DFT results

1. Sr2CuO3 (space group Immm), Cd substituting for Sr, 1 in 10: PBEsol substitution energy 4.17 eV
2. LaTaN2O (space group Pmc21, No. 26), point defect Ca_La (8-fold site), 1 in 8: r2SCAN substitution energy 2.70 eV
3. As2Se3 (space group C2/m, No. 12), point defect Re_As (6-fold site), 1 in 12: MACE-MPA-0 (machine-learned potential) (remark: doubtful: it includes the strain energy of another functional's geometry) substitution energy 0.21 eV
4. NbAs2 (space group C2/m, No. 12), point defect Mn_Nb, 1 in 16: PBEsol substitution energy 1.94 eV
5. InAl3P2As2 (space group P1, No. 1), point defect Sb_P (next to 3 Al and 1 In), 1 in 12: BEEF-vdW (remark: doubtful: it includes the strain energy of another functional's geometry) substitution energy 1.00 eV
6. orthorhombic Pt3Si, point defect Cu_Pt (site 2 of 2), 1 in 24: MACE-MPA-0 (machine-learned potential) substitution energy 0.37 eV
7. tetragonal GeO2, point defect Nb_Ge, 1 in 8: r²SCAN+D3(BJ) substitution energy -1.94 eV
8. Mg2Ga (space group P-62m, No. 189), point defect Sn_Mg (13-fold site), 1 in 18: r²SCAN+rVV10 substitution energy 0.57 eV